Simulation summary

Task: estimate the r2SCAN result for CoCrS3 (#11).
Answer: rms displacement along one axis at 298 K (Co) 0.066 Å, rms displacement along one axis at 298 K (Cr) 0.078 Å and rms displacement along one axis at 298 K (S) 0.076 Å

Q: What does r2SCAN+U give for SrMo3O6(PO4)2 (#11)?
A: The rms displacement along one axis at 298 K (Sr) is 0.101 Å, the rms displacement along one axis at 298 K (Mo) is 0.074 Å, the rms displacement along one axis at 298 K (P) is 0.073 Å and the rms displacement along one axis at 298 K (O) is 0.109 Å.

Q: What does r2SCAN give for YFe6Ga6 (#71)?
A: The rms displacement along one axis at 298 K (Y) is 0.077 Å, the rms displacement along one axis at 298 K (Fe) is 0.066 Å and the rms displacement along one axis at 298 K (Ga) is 0.081 Å.

Task: estimate the r2SCAN result for MgHfN2 (#166).
Answer: rms displacement along one axis at 298 K (Mg) 0.072 Å, rms displacement along one axis at 298 K (Hf) 0.054 Å and rms displacement along one axis at 298 K (N) 0.060 Å